Simulation summary

a-HfO$_{2}$ (6.7 OH/nm²), Si atom (bonded to 3 Cl and Si) of intact adsorbed Si2Cl6, surface concentration Γ = 0.84 nm⁻²
functional: r²SCAN ΔSCF on r²SCAN+rVV10 geometries
remark: its lab check passed, but had no case like this; one small patch, and a learned potential made the glass; at best metastable, as a reacted form is lower
core-level Si 2p3/2 binding energy (from the vacuum level of the adsorbate-free surface, calibrated to one measured line): 106.48 eV

α-cristobalite SiO$_{2}$(101) with 4.9 Q³ silanols/nm², Si atom (in C3H9ClSbSeSi; bonded to 3 C and Se) of the adsorbed product of the step O-SbCl2* + Se(SiMe3)2 → O-SbCl(Se(SiMe3))* + SiMe3Cl (earlier: SbCl3 binds at O-H and loses Cl as HCl), surface concentration Γ = 0.61 nm⁻²
functional: PBEsol ΔSCF on r²SCAN+rVV10 geometries
remark: its lab check passed, but had no case like this; the product may have lower forms; less sure, as electrons probably drifted into a level that the hole pulls down
core-level Si 2p3/2 binding energy (from the vacuum level of the adsorbate-free surface, calibrated to one measured line): 105.94 eV
core-level Si 2p3/2 binding-energy shift (relative to the substrate's own line): -2.47 eV

F-terminated Si(100)-(2×1) (one F per dimer atom), surface Si atom (bonded to F and 2 Si, and to O of the adsorbate; 1.4 Å below the adsorbate-free surface's top heavy atom; one of 3 alike) beside reacted RuO4 (split into O2Ru (on Si) and 2 × O (on Si)), surface concentration Γ = 0.85 nm⁻²
functional: HSE06 ΔSCF on r²SCAN+rVV10 geometries
remark: its lab check passed, but had no case like this; other products may be lower
core-level Si 2p3/2 binding energy (from the vacuum level of the adsorbate-free surface, calibrated to one measured line): 107.62 eV
core-level Si 2p3/2 binding-energy shift (relative to the substrate's own line): 1.90 eV

bare θ-TaN(0001), ending in Ta, Si atom (in C2H6Si; bonded to 2 C, and to 3 Ta of the surface) of reacted SiMe3Cl (split into C2H6Si (on Ta), CH3 (on Ta) and Cl (on Ta)), surface concentration Γ = 1.12 nm⁻²
functional: RPBE ΔSCF on r²SCAN+rVV10 geometries
remark: its lab check passed, but had no case like this; the surface is metastable, as it has a lower form; other products may be lower
core-level Si 2p3/2 binding energy (from the Fermi level, calibrated to one measured line): 99.40 eV